Relaxed structures from a DFT study of one B atom on free-standing pristine monolayer 1H-MoS2

They can include metastable forms, forms that only their symmetry keeps from distorting, and reference structures, such as a clean host or a free molecule. Many lattices were held, and may come from another functional. Learned potentials proposed many of the starting structures, and made any amorphous part.

A sheet (1 B, 27 Mo and 54 S atoms, net moment 1 μB), relaxed in r2SCAN+rVV10:
82
Lattice="14.2902 8.2505 0 -14.2902 8.2505 0 0 0 17" pbc="T T F"
S -0.011 3.83 6.722
S -12.634 9.094 6.802
S 12.621 9.098 6.813
S -3.211 3.649 6.879
S 3.193 3.652 6.875
S -7.958 6.409 6.909
S -4.784 6.415 6.898
S -1.618 6.433 6.878
S 1.599 6.433 6.878
S 4.765 6.415 6.899
S 7.939 6.409 6.911
S -9.535 9.159 6.904
S -6.365 9.16 6.909
S -3.192 9.166 6.905
S -0.01 9.162 6.902
S 3.174 9.166 6.905
S 6.347 9.16 6.91
S 9.518 9.158 6.907
S -7.937 11.906 6.904
S -4.771 11.909 6.913
S -1.6 11.905 6.911
S 1.58 11.905 6.91
S 4.752 11.908 6.911
S 7.919 11.905 6.904
S -0.012 14.646 6.92
S 3.159 14.648 6.91
S -3.177 14.65 6.914
Mo 0 1.901 8.044
Mo 3.153 1.825 8.448
Mo -1.625 4.569 8.398
Mo 1.606 4.569 8.396
Mo -0.009 7.317 8.445
Mo -4.78 4.576 8.453
Mo 4.761 4.576 8.452
Mo -9.546 7.326 8.467
Mo -6.368 7.325 8.465
Mo -3.193 7.329 8.456
Mo 3.173 7.329 8.457
Mo 6.348 7.326 8.466
Mo 9.526 7.326 8.47
Mo -7.953 10.075 8.468
Mo -4.777 10.075 8.471
Mo -1.599 10.069 8.467
Mo 1.581 10.07 8.466
Mo 4.758 10.075 8.471
Mo 7.933 10.075 8.469
Mo 11.118 10.074 8.455
Mo -6.358 12.826 8.47
Mo -3.185 12.821 8.475
Mo -0.009 12.811 8.471
Mo 3.166 12.821 8.473
Mo 6.338 12.826 8.468
Mo -1.591 15.565 8.473
Mo 1.57 15.564 8.466
S -0.011 3.554 9.937
S -3.185 3.664 9.997
S 3.166 3.663 9.995
S 6.338 3.661 10.024
S -7.955 6.411 10.026
S -4.776 6.406 10.018
S -1.597 6.381 9.987
S 1.577 6.38 9.988
S 4.756 6.406 10.019
S 7.934 6.411 10.028
S -0.009 9.139 10.018
S -9.554 9.165 10.019
S -6.367 9.156 10.028
S -3.186 9.152 10.026
S 3.167 9.152 10.026
S 6.347 9.157 10.028
S 9.531 9.165 10.022
S -4.776 11.906 10.032
S -1.597 11.896 10.033
S 1.579 11.897 10.032
S 4.757 11.907 10.031
S 7.932 11.913 10.024
S -0.009 14.638 10.027
S -3.184 14.655 10.031
S 3.163 14.657 10.027
B -0.023 1.661 10.149
S -12.663 9.108 10.257
S 12.626 9.101 10.278

A sheet (1 B, 27 Mo and 54 S atoms, net moment 1 μB), relaxed in r2SCAN+rVV10:
82
Lattice="14.2902 8.2505 0 -14.2902 8.2505 0 0 0 17" pbc="T T F"
S -12.804 9.106 6.72
S -9.477 9.111 6.729
S -3.199 3.656 6.828
S -0.015 3.672 6.834
S 3.155 3.702 6.787
S 6.321 3.669 6.839
S -7.964 6.39 6.815
S -4.791 6.407 6.827
S -1.61 6.407 6.832
S 1.566 6.387 6.848
S 4.742 6.388 6.849
S 7.917 6.406 6.833
S 11.098 6.406 6.827
S -0.023 9.143 6.833
S 3.154 9.135 6.837
S 6.331 9.143 6.835
S -6.372 9.165 6.822
S -3.198 9.154 6.83
S 9.504 9.154 6.829
S 12.677 9.165 6.82
S -4.785 11.906 6.829
S -1.61 11.897 6.827
S 1.561 11.886 6.822
S 4.747 11.886 6.823
S 7.917 11.899 6.828
S -0.019 14.638 6.813
S 3.155 14.626 6.8
Mo -11.143 10.026 8.105
Mo 1.594 15.551 8.345
Mo -0.016 1.846 8.363
Mo -4.79 4.572 8.386
Mo -1.615 4.575 8.39
Mo 1.574 4.56 8.415
Mo 4.735 4.561 8.415
Mo 7.922 4.575 8.391
Mo -9.571 7.304 8.351
Mo -6.386 7.326 8.38
Mo -3.203 7.322 8.389
Mo -0.024 7.316 8.399
Mo 3.154 7.309 8.405
Mo 6.332 7.317 8.4
Mo 9.51 7.322 8.389
Mo -7.966 10.092 8.369
Mo -4.786 10.072 8.388
Mo -1.611 10.068 8.391
Mo 1.565 10.061 8.39
Mo 4.743 10.061 8.391
Mo 7.918 10.068 8.391
Mo 11.092 10.073 8.386
Mo -3.193 12.822 8.386
Mo -0.02 12.815 8.383
Mo 3.154 12.802 8.375
Mo 6.328 12.817 8.384
Mo -1.597 15.576 8.379
S -3.204 3.655 9.947
S -7.98 6.415 9.931
S -4.798 6.408 9.942
S -6.388 9.159 9.934
S -3.202 9.153 9.949
S 9.509 9.154 9.949
S 12.698 9.161 9.93
S -4.779 11.906 9.948
S -1.607 11.905 9.947
S 1.566 11.897 9.943
S 4.741 11.898 9.944
S 7.915 11.906 9.947
S 3.155 14.63 9.926
S -3.183 14.659 9.942
S 0 14.666 9.925
S 1.615 0.943 9.999
S -0.037 3.657 9.953
S -1.62 6.404 9.953
S 1.561 6.403 9.963
S 4.747 6.404 9.964
S 7.928 6.405 9.954
S 3.154 9.15 9.955
S -0.024 9.152 9.953
S 6.332 9.154 9.954
S -7.944 11.908 9.954
S -9.573 9.182 10.055
B 3.176 1.967 10.223
S 3.155 3.787 10.28

A sheet (1 B, 27 Mo and 54 S atoms, net moment 1 μB), relaxed in r2SCAN+rVV10:
82
Lattice="14.2902 8.2505 0 -14.2902 8.2505 0 0 0 17" pbc="T T F"
S -0.001 3.641 6.838
S -3.174 3.674 6.801
S 3.172 3.674 6.801
S 6.354 3.668 6.802
S -7.948 6.419 6.809
S -4.765 6.418 6.8
S -1.586 6.407 6.808
S 1.584 6.407 6.808
S 4.763 6.417 6.8
S 7.946 6.418 6.809
S -9.526 9.164 6.802
S -6.35 9.169 6.8
S -3.173 9.167 6.801
S -0.001 9.165 6.804
S 3.17 9.167 6.801
S 6.348 9.168 6.8
S 9.523 9.164 6.801
S -4.757 11.923 6.811
S -1.589 11.924 6.808
S 1.586 11.924 6.807
S 4.755 11.923 6.809
S 7.935 11.918 6.801
S -3.159 14.675 6.843
S 3.157 14.675 6.842
S -12.716 9.154 6.864
S 12.712 9.154 6.863
S -0.001 14.706 6.884
Mo -3.194 1.847 8.341
Mo 3.191 1.846 8.342
Mo -0.003 1.828 8.431
Mo -7.94 4.583 8.364
Mo -4.767 4.585 8.361
Mo -1.592 4.582 8.377
Mo 1.59 4.582 8.378
Mo 4.765 4.586 8.361
Mo 7.937 4.583 8.365
Mo -9.528 7.333 8.38
Mo -6.351 7.335 8.36
Mo -3.175 7.333 8.361
Mo -0.001 7.332 8.365
Mo 3.173 7.333 8.361
Mo 6.349 7.335 8.36
Mo 9.525 7.333 8.381
Mo -7.937 10.084 8.362
Mo -4.762 10.082 8.362
Mo -1.588 10.083 8.364
Mo 1.586 10.083 8.364
Mo 4.76 10.082 8.361
Mo 7.934 10.084 8.361
Mo -3.177 12.833 8.383
Mo -0.001 12.827 8.352
Mo 3.175 12.833 8.382
Mo -12.678 7.334 8.452
Mo 12.677 7.336 8.453
S -6.353 3.667 9.92
S -3.187 3.668 9.925
S 3.186 3.668 9.925
S 6.351 3.667 9.921
S -7.929 6.416 9.926
S -4.764 6.419 9.919
S -1.591 6.422 9.926
S 1.589 6.422 9.926
S 4.762 6.419 9.92
S 7.926 6.417 9.927
S -9.524 9.177 9.925
S -6.349 9.166 9.921
S -3.176 9.164 9.922
S -0.001 9.164 9.922
S 3.174 9.165 9.921
S 6.347 9.166 9.92
S 9.521 9.178 9.925
S -4.772 11.908 9.928
S -1.582 11.912 9.93
S 1.581 11.912 9.93
S 4.77 11.908 9.927
S -0.001 3.687 9.951
S -11.071 6.391 9.961
S 11.07 6.392 9.962
B -0.001 0.042 10.183
S -12.682 9.134 10.2
S 12.682 9.135 10.2
S -0.001 14.695 10.188

A sheet (1 B, 27 Mo and 54 S atoms, net moment 1 μB), relaxed in r2SCAN+rVV10:
82
Lattice="14.2902 8.2505 0 -14.2902 8.2505 0 0 0 17" pbc="T T F"
S -0.002 3.828 6.847
S 6.328 3.653 6.948
S -7.948 6.407 6.949
S -4.778 6.41 6.933
S 4.772 6.41 6.933
S 7.942 6.407 6.948
S -1.608 6.475 6.919
S 1.604 6.475 6.919
S -6.387 9.158 6.939
S -3.206 9.181 6.921
S -0.003 9.192 6.919
S 3.2 9.181 6.921
S 6.381 9.159 6.938
S -4.793 11.904 6.937
S -1.608 11.907 6.942
S 1.602 11.907 6.942
S 4.787 11.905 6.938
S 7.956 11.904 6.948
S -3.201 14.63 6.93
S 3.195 14.63 6.93
S -1.534 0.905 7.05
S 1.531 0.905 7.049
S -3.164 3.658 6.96
S 3.159 3.659 6.96
S -9.571 9.159 6.964
S 9.566 9.159 6.965
S -0.003 14.615 6.994
Mo -3.155 1.834 8.527
Mo 3.15 1.835 8.527
Mo -0.002 2.211 8.548
Mo -4.755 4.586 8.505
Mo 4.75 4.586 8.505
Mo -1.581 4.667 8.494
Mo 1.577 4.667 8.494
Mo -9.537 7.309 8.519
Mo -6.361 7.326 8.498
Mo 6.355 7.327 8.498
Mo 9.531 7.308 8.519
Mo -3.199 7.36 8.483
Mo -0.002 7.375 8.478
Mo 3.194 7.361 8.483
Mo -7.966 10.071 8.51
Mo -4.794 10.075 8.492
Mo -1.609 10.077 8.486
Mo 1.602 10.077 8.486
Mo 4.788 10.076 8.492
Mo 7.96 10.07 8.51
Mo -6.37 12.82 8.504
Mo -3.212 12.806 8.51
Mo -0.003 12.768 8.515
Mo 3.205 12.807 8.511
Mo 6.365 12.821 8.504
Mo -1.689 15.445 8.576
Mo 1.683 15.446 8.576
B -0.003 0.254 9.118
S -1.605 6.493 10.045
S 1.601 6.493 10.045
S -3.2 9.174 10.05
S -0.003 9.183 10.044
S -1.534 0.911 10.116
S 1.53 0.912 10.115
S -6.335 3.659 10.064
S -3.156 3.693 10.06
S 3.151 3.693 10.06
S 6.33 3.659 10.064
S -7.928 6.404 10.065
S -4.766 6.424 10.055
S 4.761 6.424 10.055
S 7.922 6.403 10.064
S -9.549 9.156 10.075
S -6.371 9.155 10.06
S 3.194 9.174 10.05
S 6.365 9.156 10.06
S 9.544 9.156 10.075
S -4.799 11.887 10.064
S -1.617 11.875 10.062
S 1.61 11.874 10.062
S 4.793 11.888 10.064
S -0.003 14.513 10.123
S -3.257 14.588 10.135
S 3.25 14.59 10.135
S -0.002 3.912 10.153
